Formula; Space group; Case; Theory; E_vac − E_F [eV]
AlAsScV; Pmn2₁; (100) slab, slab thickness = 7.5 Å; BLYP; 3.13
In (indium metal); -; (111) film, ≈10 Å thick, In → Sr substitution at the outermost In sites; DFT-LDA; 2.60
PtTe; R3̄m; sheet, 2L; rev-vdW-DF2; 4.78
FeNbSe₄; Cm; sheet, 1 monolayer; r2SCAN+rVV10; 5.00
Ni (nickel); -; (10-10) film, ≈9 Å thick, Ni → Cu substitution at the outermost Ni sites; revPBE; 4.72
NiPtRu₂; C2/m; (010) slab, slab thickness = 8.1 Å; DFT (PBE); 4.76
MoTa; -; (010) film, film thickness ~14 Å, {110}-oriented with respect to the parent cubic axes, W in place of the outermost Ta; DFT (r2SCAN); 4.65
CNZr₂; R3̄m; (112̄0) slab, slab thickness = 4.9 Å; DFT (r2SCAN); 3.24